{"formula": "LiHTa2O6", "sg": "No. 146", "case": "at 10 GPa", "xc": "DFT-PBE", "volume [Å³/atom]": 9.4}
{"formula": "VTi3Si8", "sg": "Pmm2", "xc": "PET-OMAD-S (machine-learned potential)", "lowest optical phonon at the zone centre (negative if imaginary) [cm⁻¹]": 114.6}
{"formula": "ZrCoAs", "sg": "F-43m", "xc": "DFT-PBE", "energy of formation [eV/atom]": -0.88}
{"formula": "sodium yttrium fluoride", "sg": "No. 166", "xc": "DFT-PBEsol", "volume [Å³/atom]": 13.7}
{"formula": "YMn6Sn6", "sg": "P6/mmm", "case": "-1.2% uniaxial strain along [0001]", "xc": "WC", "calculated band gap [eV]": 0.00}
{"formula": "TiMoS4", "sg": "No. 187", "xc": "DFT-PBE", "remark": "doubtful: the average over energy may be far from the value at the Fermi level itself, and can even change the other way", "density of states within about 0.2 eV of the Fermi level [states/eV per atom]": 0.200}
{"formula": "Ta2Nb2CrWN6", "sg": "No. 174", "xc": "DFT-PBE", "remark": "doubtful", "density of states within about 0.4 eV of the Fermi level [states/eV per atom]": 0.510}
{"formula": "ZrTiSiGe", "sg": "No. 6", "case": "-0.8% uniaxial strain along [010]", "xc": "DFT-r2SCAN", "density of states within about 0.4 eV of the Fermi level [states/eV per atom]": 0.370}
{"formula": "GeSi3O8", "sg": "No. 5", "case": "+1% biaxial strain in the (001) plane", "xc": "DFT-PBEsol", "volume [Å³/atom]": 14.8}
{"formula": "SiGe", "sg": "No. 164", "xc": "MACE-MPA-0 (machine-learned potential)", "bulk modulus [GPa]": 78}
{"formula": "K5LiF6", "sg": "No. 164", "xc": "SevenNet-0 (machine-learned potential)", "elastic constant C11 [GPa]": 27.56, "elastic constant C12 [GPa]": 42.25, "elastic constant C13 [GPa]": 22.35, "elastic constant C33 [GPa]": 57.01, "elastic constant C44 [GPa]": 18.28}
{"formula": "TiNbSi2", "sg": "No. 225", "xc": "DFT-PBEsol", "energy of formation [eV/atom]": -0.31}
{"formula": "K2Hg3Ge2Se8", "sg": "C2", "xc": "PET-OMat-S (machine-learned potential)", "energy of formation [eV/atom]": -0.51}
{"formula": "InGa4As5", "sg": "I-4m2", "case": "-2% biaxial strain in the (110) plane", "xc": "SevenNet-l3i5 (machine-learned potential)", "volume [Å³/atom]": 24.4}
{"formula": "Ag2TaNbO6", "sg": "No. 5", "xc": "DFT-PBEsol", "mean electron mass [m_e]": 0.74}
{"formula": "Rb3Bi", "sg": "No. 225", "case": "at 2 GPa", "xc": "DFT-PBE", "volume [Å³/atom]": 41.2}
{"formula": "cubic SrF2", "sg": "Fm-3m", "xc": "HSE03", "calculated smallest direct gap [eV]": 8.920}
{"formula": "Sc2InGaO6", "sg": "No. 8", "xc": "DFT-r2SCAN", "mean electron mass [m_e]": 0.43}
{"formula": "HfZr3O8", "sg": "No. 166", "case": "at 7.5 GPa", "xc": "DFT-PBE", "change in volume [%]": -2.904}
{"formula": "Cd3BiNAs2", "sg": "No. 187", "case": "at 6 GPa", "xc": "CHGNet 0.3.0 (machine-learned potential)", "remark": "doubtful: it relaxed to a cell whose proportions differ from the given one's by over 8%", "volume [Å³/atom]": 24.5}
{"formula": "MoSnS4", "case": "sheet", "xc": "WC", "calculated band gap [eV]": 0.00}
{"formula": "ilmenite sodium antimonate", "xc": "DFT-HSE06", "calculated band gap [eV]": 4.50, "measured": "band gap = 3.6 eV (ilmenite)"}
{"formula": "Ga6InAlN8", "sg": "No. 111", "case": "-1% biaxial strain in the (001) plane", "xc": "DFT-PBEsol", "volume [Å³/atom]": 11.6}
{"formula": "HfTiO4", "sg": "I-4m2", "case": "-2.4% biaxial strain in the (001) plane", "xc": "DFT-HSE06", "calculated band gap [eV]": 4.04, "measured": "HfTiO4 (orthorhombic, Pbcn): optical gap = 3.42 eV (nanostructure, nanocrystalline sputtered film, allowed indirect transition, optical transmission)"}
{"formula": "LiNbO2", "sg": "P63/mmc", "case": "-0.5% biaxial strain in the (0001) plane", "xc": "MACE-MPA-0 (machine-learned potential)", "lowest optical phonon at the zone centre (negative if imaginary) [cm⁻¹]": 63.80}
{"formula": "GeSn2N4", "sg": "P21/m", "xc": "PET-MAD-S 1.6 (machine-learned potential)", "remark": "without LO-TO splitting", "top optical phonon [cm-1]": 844}
{"formula": "TiMoAl4", "sg": "P2/c", "xc": "MACE-MPA-0 (machine-learned potential)", "shear modulus (Hill average) [GPa]": 60.38, "Young's modulus (Hill average) [GPa]": 159.6, "Poisson's ratio (Hill average)": 0.322, "longitudinal speed of sound in a polycrystal [km/s]": 7.120, "transverse speed of sound in a polycrystal [km/s]": 3.652, "elastic Debye temperature [K]": 489.6}
{"formula": "MoSeTe", "case": "sheet, +1.2% biaxial strain in its plane", "xc": "DFT (LDA)", "lowest optical phonon at the zone centre (negative if imaginary) [cm⁻¹]": 136.5}
{"formula": "manganese tetraboride", "sg": "No. 71", "case": "spins alternating (110) planes", "xc": "DFT (LDA)", "remark": "doubtful: it includes the strain energy of another functional's geometry", "energy relative to the ferromagnetic start [meV per Mn atom]": 16.62}
{"formula": "wurtzite boron phosphide", "xc": "GW (G0W0 from PBE)", "calculated band gap [eV]": 1.66, "measured": "BP (adamantine, F-43m): band gap = 2.0 eV (300 K)"}
{"formula": "Ti4MoC5", "sg": "R-3m", "case": "+0.5% uniaxial strain along [0001]", "xc": "PET-MAD-S 1.6 (machine-learned potential)", "energy relative to the unstrained cell [meV/atom]": 0.266, "uniaxial stress, positive in tension [GPa]": 1.750}
{"formula": "TaHfSe4", "sg": "No. 187", "xc": "r²SCAN+D3(BJ)", "energy of formation [eV/atom]": -1.12}